Computed values

According to RPBE, interstitial Cu at the Σ13 (510)[001] symmetric tilt grain boundary in rock-salt TiN (one segregated atom for every 0.91 nm² of boundary) (remark: not checked against measurements) has a Rice-Wang change in the work of separation per solute atom (negative if embrittling) (solute at its most stable site on either fracture surface) of 0.40 eV.

At the r2SCAN on HSE06 geometries level, a defect pair of Ca incorporated on the Al sublattice and a H interstitial (Ca_{Al}–H_{i}) in alpha-Al2O3 (R-3c) (charge -1, spin 1/2, about C1 symmetry, nucleus: Al with 6 O at 1.84 to 1.98 Å and 1 H at 1.91 Å, 1.91 Å from the atom with the most spin) (remark: this charge is never the stable one; the isotropic part lacks core polarization) shows an isotropic ²⁷Al hyperfine coupling a of -29.4 MHz and an axial ²⁷Al hyperfine coupling b (A∥ = a + 2b) of 3.01 MHz.

According to r²SCAN, an O atom (bonded to 3 In; 3.17 Å from the defect) at an O vacancy (charge 0; the missing O was bonded to 1 In and 2 Zn; nearest metals In at 1.2 Å, Zn at 1.8 Å, Zn at 1.8 Å, In at 3.4 Å and Zn at 3.5 Å) in amorphous InZnO_x (In/Zn = 1/1) (remark: such values missed their lab check; a learned potential made the glass) has a quadrupole coupling C_Q of ¹⁷O of 5.40 MHz and a field-gradient asymmetry η of 0.37.

At the r2SCAN+rVV10 level, a wurtzite Al0.86Sc0.14N(0001) film sandwiched between N-terminated VN(111) electrodes under short-circuit conditions (single-domain film 8 cation planes thick, atomically sharp contacts, less abundant cation ordered in zigzag chains, rock-salt VN strained to match the film, interface at the head of the polarization vector) (remark: not checked against measurements; an electrode reconstructed) shows a distance from the film's outermost cations to the electrode's first plane of 1.87 Å, a buckling of the electrode's first plane of 0.21 Å, a Bader charge of the nearer half of the electrode of -6.72 e/nm², a mean Bader charge of the film's outermost N of -2.28 e and a greatest height of the film's N beyond its outermost cations of -0.50 Å.